Computed values

Crystal & Space group & Case & Functional & ⁶⁹Ga quadrupole coupling constant [MHz] & Local spin population from Voronoi analysis [electrons] \\
\hline
wurtzite GaN & P63mc & interstitial N, charge 0, spin 1/2, about Cs symmetry, nucleus: Ga with 4 N at 1.97 to 2.07 Å, 3.41 Å from the atom with the most spin & DD-PBE0 on HSE06 geometries & 16.8 & -0.002 \\